DFT results

Task: estimate the PBEsol result for the band of the antisymmetric N-H stretch of NH2 bonded to Si (the lower in wavenumber of 2 such; one mode per cell) at the reacting site after the step N-H* + MoO2Cl2 → N-MoO2Cl* + HCl on Si(100)-(2×1), with one NH2 and one H on each dimer, and every NH2 on the same side of the row (1.2 nm² cell) (remark: not checked against measurements; the product may have lower forms; rough, from few k-points).
Answer: in-plane IR intensity per cell (x + y) 58 km/mol